Compound  Theory  Remark  Shortest adsorbate-surface Al-Al bond length [Å]  Nearest-neighbour Al_ads–Zr_surf distance [Å]  Nearest-neighbour C_ads–Al_surf distance [Å]  Longest aluminum-carbon bond length in the adsorbate [Å]  Maximum C-C bond length within the adsorbate [Å]
Al(CH3CH(CH2)CH3)2 adsorbed on Al-terminated D023-ZrAl3(110)  rev-vdW-DF2  some starts fell apart, so it may be short-lived  2.66  2.85  2.29  2.18  1.54